Computed values

With r2SCAN meta-GGA, we obtain for Ca3 Ce2 N6 Pu1 [C2/m, no. 12] an effective DOS Nv (T = 300 K) of 4.6e+19 per cm³, a spacing between the uppermost valence band and the next one of like spin of 0.00 eV and an E_VBM − E_VBM(opposite spin) of 0.84 eV.
With r2SCAN+rVV10 shifted to the HSE06 gap, we obtain for Fe1 Ge1 O1 Se1 [Pca21, no. 29] a calculated absorption onset energy minus bandgap of 0.21 eV, a direct optical absorption onset E_onset at 10 μm⁻¹ of 2.06 eV, an α_direct at λ = 589 nm of 10 per μm and an ideal solar conversion efficiency of a 0.5 micron thick PV cell without phonon-assisted absorption of 21.1 %.